Calculated properties

1. triclinic Bi₂ZnF₁₂ in No. 2: r2SCAN+rVV10 elastic constant (C24) 2.1 GPa, elastic constant (C25) -1.9 GPa, elastic constant (C26) -1.0 GPa, elastic constant (C34) 1.0 GPa, elastic constant (C35) 1.8 GPa, elastic constant (C36) -1.7 GPa
2. triclinic AgV₄O₁₀ in No. 1: r2SCAN+U elastic constant (C44) 4.6 GPa, elastic constant (C55) 11.1 GPa, elastic constant (C66) 47.8 GPa, elastic constant (C14) 5.2 GPa, elastic constant (C15) 3.0 GPa, elastic constant (C16) 6.0 GPa
3. orthorhombic TaNbPd₆ in No. 25: r2SCAN meta-GGA elastic constant (C44) 75.5 GPa, elastic constant (C55) 66.6 GPa, elastic constant (C66) 40.6 GPa
4. Ba2CaLaSe4 in P2/m: r2SCAN+rVV10 elastic constant (C11) 85.6 GPa, elastic constant (C12) 26.9 GPa, elastic constant (C13) 38.6 GPa, elastic constant (C22) 87.5 GPa, elastic constant (C23) 39.3 GPa, elastic constant (C33) 82.0 GPa